SD-Li2PNO2, P-site Si, on 1 of 6 sublattice sites; PW91 (remark: doubtful: it includes the strain energy of another functional's geometry); substitution energy: 1.12 eV
lead tin selenide Pb4SnSe5 in C2/m, Pb-site Li (site 1 of 2), on 1 of 12 sublattice sites; MACE-MPA-0 (machine-learned potential); substitution energy: -0.71 eV
perovskite Ti3AlC, Ti-site Hf, on 1 of 24 sublattice sites; PBE (remark: doubtful: it includes the strain energy of another functional's geometry); substitution energy: 0.40 eV
TiTaCo6 intermetallic in P4/mmm, Ta-site Mo, on 1 of 4 sublattice sites; PET-OMAD-S (machine-learned potential); substitution energy: 0.66 eV